Simulation summary

At the r2SCAN+rVV10 level, trigonal YAgCd2Te4 (P3m1) shows a theoretical density of 5.87 g/cm3 and an E_coh of 3.30 eV atom⁻¹.

At the r²SCAN level, orthorhombic ScMn2Fe4Ga4Ge2 (Immm) shows a maximum magnetic moment on an individual atom of 2.69 μB, a J_s of 0.78 T, an unsigned degree of spin polarisation at E_F of 12 % and an energetic preference for ferromagnetism over the lowest-lying alternative ordering of 37.8 meV per magnetic atom.